DFT results

Task: estimate the DFT (r2SCAN) result for the (211) surface of TaW7 (space group Im-3m) (ending in half a plane of W over TaW3).
Answer: displacement of surface tungsten atoms away from the middle of the slab -0.24 Å

Q: What does DFT (r2SCAN) give for a (10-10) slab of NiAs-type titanium monoantimonide (space group P6_3/mmc) (Sb termination above 2 Ti)?
A: The displacement of surface antimony atoms away from the middle of the slab is 0.04 Å.

Q: What does DFT (r2SCAN) give for a (10-11) slab of D019 Co3Pt (space group P6_3/mmc) (2 Co termination above CoPt)?
A: The displacement of surface cobalt atoms away from the middle of the slab is -0.17 Å.

Task: estimate the DFT (r2SCAN) result for a (116) slab of tetragonal Sr3Cd8Ge4 (space group I4/mmm) (CdGe2 termination above Sr3Cd6).
Answer: displacement of surface cadmium atoms away from the middle of the slab -0.23 Å